MoCl4 + Zn(C2H5)2 → Mo(C2H5)Cl3 + Zn(C2H5)Cl (gas-phase ligand exchange) by PW6B95-D3(BJ)//ωB97X-D3(BJ) (remark: not checked against measurements) → reaction enthalpy ΔH_r (298 K) -65.4 kJ/mol
pristine RuAl(110), surface Ru atom (bonded to H, 6 Al and 4 Ru, and to Al of the adsorbate; 0.1 Å above the adsorbate-free surface's top heavy atom) beside reacted AlHMe2 (split into C2H6Al (on Ru) and H (on Ru)), coverage 1.00 per nm² by PBEsol ΔSCF on r²SCAN+rVV10 geometries (remark: its lab check passed, but had no case like this; other products may be lower) → ruthenium 3d5/2 core-electron binding energy shift (ΔCEBE) from the same level in the substrate 0.06 eV
vitreous Al2SiO5, one Ar atom, at one cell's bottleneck, in a ring of 5 Al and 5 O atoms, centred 1.04 Å from the nearest atom of the undisturbed glass, closest contact Ar to O 2.46 Å, at the transition state by r²SCAN+rVV10 (remark: a learned potential made the glass; bonds of the glass change) → Bader atomic charge Q(Ar) -0.06 e, maximum atomic displacement of the glass 1.71 Å, strain energy of the glass network 2.35 eV, locked-in strain energy following removal of the guest species 1.20 eV
Cl/Si(100)-(2×1) with Cl-Si-Si-Cl dimers, etch step (*Si)2(*SiCl)CCl + HCl(g) → (*Si)(*SiCl)CHCl + *SiCl (HCl breaking the C-Si back bond; C in place of the reacting Si atom), 1.18 nm² cell by RPBE//r²SCAN+rVV10 (remark: r2SCAN+rVV10 missed its lab check on barriers; a higher saddle may lie on the way) → intrinsic activation barrier (referenced to the adsorbed reactants) 2.43 eV, TS energy relative to isolated reactants 2.49 eV, backward activation energy E_a,b 1.83 eV, effective activation energy E_a,eff (greatest rise from any state to any later state) 2.49 eV